Compound & Space group & Theory & Result \\
\hline
In$_3$S$_4$Ta & I$\bar{4}$3m & HSE06 & N$_v$*K* for holes (HSE06) 6.5; m$_h$* in the lightest direction (HSE06) 2.96 m₀; maximum effective mass of holes over all directions with the HSE06 hybrid functional 2.96 m₀; HSE06 minimum direct VB1–VB2 splitting near the VBM 0.03 eV; assured valence-band Fermi surface complexity factor N$_v$*K* from HSE06 6.5; assured valence-band density of states effective mass at the HSE06 level 8.72 m₀ \\
ThFe4P12 & Im-3 & r2SCAN & bulk modulus B$_0$ 171 GPa \\